First-principles data

Task: estimate the ωB97X-D3(BJ) result for gaseous GeCl (name: chlorogermylidyne radical).
Answer: R_Ge–Cl 2.168 angstrom

Task: estimate the HSE06 on r2SCAN geometries result for a Ga atom (neighbours O at 1.82, 1.84, 1.84 and 1.86 Å; nearest metal Zn at 2.99 Å; 4.49 Å from the defect) at an O vacancy (charge +1; the missing O was bonded to 2 Ga and 2 Zn; nearest metals Zn at 1.6 Å, Ga at 1.8 Å, Ga at 2.3 Å, Zn at 2.4 Å and Ga at 3.4 Å) in amorphous In-Ga-Zn oxide (In:Ga:Zn = 1:3:2) (remark: not checked against measurements; a learned potential made the glass; this method's Ga and In couplings were 30 to 70% too small in two measured radicals; the isotropic part lacks core polarization; this form is never the stable one in HSE06).
Answer: Fermi contact term of the ⁶⁹Ga nucleus 42.6 MHz, ⁶⁹Ga hyperfine tensor eigenvalue closest to zero 40.4 MHz, ⁶⁹Ga hyperfine principal value (intermediate in magnitude) 40.7 MHz and largest-magnitude principal value of the ⁶⁹Ga hyperfine tensor 46.7 MHz

Task: estimate the transition-state theory on ωB97M-V//r2SCAN+rVV10 result for the reaction O-H* + HfCp(NMe2)3 → O-Hf(C5H5)(NMe2)2* + HNMe2 (HfCp(NMe2)3 = (cyclopentadienyl)tris(dimethylamido)hafnium) at a full inhibitor layer of trimethoxy(propyl)silane (bound by Si(nPr)(OMe)3 + H* → SiC5H13O2* + CH4O; 2.5 per nm²) on amorphous HfO2 with 6.7 OH per nm² (1.19 nm² cell, gas at 10 Pa) (remark: not checked against measurements; from a constrained structure, not a true saddle; one patch of a glass that a learned potential made; with estimated vibrations).
Answer: log10 of the surface reaction rate constant relative to the adsorbed state, k in s⁻¹, T = 250 °C -30.2

Task: estimate the rev-vdW-DF2 on r2SCAN+rVV10 geometries result for the reaction B-N + H2O → B-OH + H-N of one molecule with one B-N bond in non-crystalline SiBCN with 8 atom % H (represented by Si28B24N54C8H10) (at a 1.51 Å bond chosen as representative, where the B under attack is bound to 2 N and 1 C and the departing N to 1 B and 2 Si, that N having back bonds at 124° and 140° to the bond) (remark: not checked against measurements; the glass is a bond-switching model; this glass's gap and easiest reactions may be those of defects).
Answer: E(pre-reaction complex) − E(empty glass) − E(free molecule) -0.47 eV

Q: What does transition-state theory with Eckart tunneling on PW6B95-D3(BJ)//ωB97X-D3(BJ) give for the gas-phase protolysis Ir(acac)(CO)2 + H2O2 → Ir(OOH)(CO)2 + Hacac (Hacac: acetylacetone (enol), acac: acetylacetonate) (remark: the same calculation in ωB97M-V missed its lab check on rates; part of the path wasn't followed, so the barrier may be higher)?
A: The log10 rate constant (cm3 molecule-1 s-1, 100 °C, high-P limit) is -22.1, the log10 rate constant (cm3 molecule-1 s-1, 200 °C, high-P limit) is -19.7, the log10 rate constant (cm3 molecule-1 s-1, 300 °C, high-P limit) is -18.7 and the log10 rate constant (cm3 molecule-1 s-1, 400 °C, high-P limit) is -18.0.

Q: What does rev-vdW-DF2//r2SCAN+rVV10 give for the etch step (*N)2(*NH)Si(OH) + H2O(g) → (*N)2Si(OH)2···*NH2 (H2O adding across the Si-N back bond (to *NH)) on β-Si3N4(0001) with NH2 and NH coverages of 6.0 and 6.0 nm⁻² (cell area 1.50 nm²) (remark: r2SCAN+rVV10 missed its lab check on barriers)?
A: The ΔE‡ relative to the adsorbed reactants is 1.96 eV, the transition-state energy minus the sum of the isolated reactant energies is 1.43 eV and the reverse barrier height is 0.45 eV.

Task: estimate the harmonic transition-state theory on optB88-vdW//rev-vdW-DF2 result for the reaction HCOOH* + F* → HCOO* + HF* on Ir(211) (remark: the same calculation in rev-vdW-DF2 missed its lab check on barriers; a lower minimum lies just before the saddle; the saddle is mainly another motion than the bond's breaking).
Answer: 200 °C forward rate constant per site at unit coverages, log10(k/s⁻¹) 12.0, 300 °C forward rate constant per site at unit coverages, log10(k/s⁻¹) 12.1 and 400 °C forward rate constant per site at unit coverages, log10(k/s⁻¹) 12.1

Task: estimate the r2SCAN+rVV10 result for the etch step (*O)3Si(CH3) + HF(g) + HF(g) → (*O)2SiF(CH3) + *OH + HF(g) (HF breaking the Si-O back bond, with a second HF as the proton's relay) on a-SiO2 (4.1 Si-CH3/nm²) (at the Si atom initially coordinated to three O at 1.61, 1.64 and 1.66 Å and one C at 1.84 Å, breaking the 1.66 Å bond, 1.45 nm² supercell) (remark: not checked against measurements; one patch of a glass that a learned potential made; one site of one small amorphous model).
Answer: simultaneous adsorption energy of both reactant molecules (below zero when bound) -0.99 eV and reaction energy E_rxn (separated reactants to separated products, best of the sites sampled) -1.87 eV

Q: What does r2SCAN+rVV10 give for GaEt3 adsorbed on hydroxylated bixbyite Y2O3(111), with 3.1 bridging OH per nm² (adsorbed as the whole molecule, 0.52 per square nanometre)?
A: The surface deformation energy is 0.27 eV, the adsorbate contribution to the deformation energy is 0.71 eV, the adsorbate-slab interaction energy, excluding deformation energies is -3.07 eV and the ΔEc,nl on adsorption (nonlocal dispersion term) is -0.57 eV.

Q: What does rev-vdW-DF2 on r2SCAN+rVV10 geometries give for single Ni adatom on a free-standing pristine GaS monolayer (remark: not checked against measurements)?
A: The cross-layer diffusion barrier from the global-minimum site is 1.60 eV.

Task: estimate the r2SCAN ΔSCF on r2SCAN+rVV10 geometries result for a Ti atom (in Cl3Ti; bonded to 3 Cl, and to 2 O of the surface) of the adsorbed product of the step TiCl4 → TiCl3* + Cl* on Mo(110)-(2×1)-O (θ = 1/2, 3-fold hollow sites) (0.89 nm⁻² coverage) (remark: not checked against measurements; the product may have lower forms; less sure for a transition metal in a compound).
Answer: Ti 2p3/2 binding energy shift relative to Ti bonded to 4 Cl in gas-phase TiCl4, with the work function of the adsorbate-free surface added -4.19 eV, initial-state (IS) shift of the Ti 2p3/2 core-electron binding energy from that of Ti attached to 4 Cl in gaseous TiCl4, corrected by adding the adsorbate-free surface's work function -0.55 eV and screening contribution to the Ti 2p3/2 binding energy shift with respect to Ti bound to 4 Cl in gaseous TiCl4, with the work function of the adsorbate-free surface added -3.64 eV

Q: What does DFT-r2SCAN give for a Zn atom (bonded to 4 O; 3.52 Å from the defect) at an O vacancy holding two H (charge +2; as one H on metal and a hydroxyl; the missing O was bonded to 1 In, 1 Ga and 2 Zn; nearest metals Ga at 1.8 Å, Zn at 2.1 Å, In at 2.5 Å, Zn at 2.9 Å and Zn at 3.5 Å) in amorphous In-Ga-Zn oxide (In:Ga:Zn = 4:2:3) (remark: such values missed their lab check; a learned potential made the glass)?
A: The ⁶⁷Zn quadrupolar coupling constant C_Q is 4.4 MHz and the quadrupolar asymmetry parameter ηQ is 0.89.

Task: estimate the DFT-PBEsol result for the band of the C-H stretch of CH bonded to two C (the lower in wavenumber of 2 such; 2 modes per cell) at the reacting site after the step O-H* + Hf(MeCp)2Me(OMe) → O-Hf(MeCp)2(OMe)* + CH4 on hydroxylated alpha-Al2O3 (0001) carrying 15.3 × 10¹⁴ bridging OH/cm² (1.4 nm² surface cell) (remark: such values missed their lab check in r2SCAN+rVV10; the product may have lower forms).
Answer: harmonic vibrational frequency (intensity-weighted average) 3103 1/cm

Task: estimate the HSE06 on r2SCAN geometries result for an In atom (bonded to 5 O; 3.28 Å from the defect) at an O vacancy holding one H (charge -1; as H on metal; the missing O was bonded to 2 In and 1 Zn; nearest metals Zn at 1.7 Å, In at 1.7 Å, In at 2.3 Å, Zn at 3.2 Å and In at 3.3 Å) in low-density a-InGaZnO4 (ρ = 5.53 g/cm³) (remark: such values missed their lab check, which had only other elements; a learned potential made the glass; metals trap two of the electrons, and in HSE06 such forms are almost never as stable as charge +1).
Answer: C_Q (e²qQ/h) of ¹¹⁵In -430 MHz

Task: estimate the r2SCAN with HSE06 band edges result for interstitial Ru in bixbyite In2O3 [Ia-3] (remark: a lower state may be missing; less sure for a partly filled d or f shell; an unsure finite-size correction; the host's gap may be too narrow).
Answer: (4+/3+) thermodynamic transition level above the valence band edge 0.94 eV, (4+/3+) thermodynamic transition level below the conduction band edge 1.67 eV, (3+/2+) thermodynamic transition level above the valence band edge 1.52 eV and (3+/2+) thermodynamic transition level below the conduction band edge 1.08 eV

Q: What does B3LYP-D4/C-PCM with 12 explicit outer waters give for MoF5(H2O)⁻ (aq) (spin-1 octahedral complex)?
A: The d_avg(Mo–F) is 1.957 angstrom, the ⟨r(Mo–OH2)⟩ is 2.121 angstrom, the number of solute–outer water hydrogen bonds with the solute as donor is 2 and the number of H-bonds accepted by the solute from the outer waters is 5.